Simulation summary

compound & symmetry & case & method & result \\
\hline
TiSnSe4 & P2/m, no. 10 & Sb(Sn) center, 1 out of 4 & PBE+D3(BJ) & lattice constant a 5.784 Å; b-axis length 3.655 Å; c lattice constant 6.603 Å; average nearest-neighbor distance at the 6-coordinate dopant site 2.747 Å; atomic volume change ΔΩ/Ω_0 0.129 % \\
Al2PAs & R-3m, no. 166 & P(Al)^× center, periodic cell with 52 atoms & DFT-PBE & mean outward NN displacement Δr around the defect -0.008 Å; maximum displacement of a host atom from its unrelaxed position 0.108 Å \\
PbSnI4 & R-3m, no. 166 & - & DFT (LDA) & single-crystal elastic constant C13 11.08 GPa; single-crystal elastic constant C33 23.38 GPa; single-crystal elastic constant C44 7.61 GPa \\
TiCoNiSi6 & P3m1, no. 156 & V(Si)^× center (next to 3 Co, 1 Ni and 6 Si), periodic cell with 36 atoms & DFT-PBE & mean outward NN displacement Δr around the defect -0.010 Å; maximum displacement of a host atom from its unrelaxed position 0.069 Å \\